Computed values

* TiN(111) slab capped by a complete layer of NH in place of the next N plane, In atom (in C2H6In; bonded to 2 C, and to 2 N of the surface) of the adsorbed product of the step N-H* + InMe3 → N-InMe2* + CH4, adsorbed at an areal density of 1.08/nm²: r2SCAN on r2SCAN+rVV10 geometries (remark: an idealized termination; the product may have lower forms) Bader charge of In (ground state) 1.38 e
* clean InAs(110), surface In atom (bonded to 3 As, and to Cl of the adsorbate; 0.3 Å below the adsorbate-free surface's top heavy atom) beside the adsorbed product of the step MoO2Cl2 → MoO2Cl* + Cl*, adsorbed at an areal density of 0.64/nm²: r2SCAN on r2SCAN+rVV10 geometries (remark: the product may have lower forms) Bader charge of In (ground state) 0.99 e, Bader charge of In (with the core hole, counting its charge) 1.12 e
* CoSi2 (Fm-3m), cleavage through a sheet of In on Si sites in the (111) plane, fluorite-type structure, 2.05 In per nm² or 1 per 4 primitive cells of the plane, neutral cell, cut between atomic planes 1.53 Å apart, with Si outermost on both sides, with In in the crystal before cleaving: r²SCAN Bader charge of In 0.58 e, shortest In-Co distance 2.446 Å, expansion normal to the sheet 0.13 Å
* hydroxylated bixbyite In<sub>2</sub>O<sub>3</sub>(111) surface with 3.4 bridging OH groups per nm², surface In atom (bonded to 5 O; 1.5 Å below the adsorbate-free surface's top heavy atom) beside the adsorbed product of the step O-H* + GaMe3 → O-GaMe2* + CH4, adsorbed at an areal density of 0.56/nm²: r2SCAN on r2SCAN+rVV10 geometries (remark: the product may have lower forms) Bader charge of In (ground state) 1.88 e, Bader charge of In (with the core hole, counting its charge) 2.28 e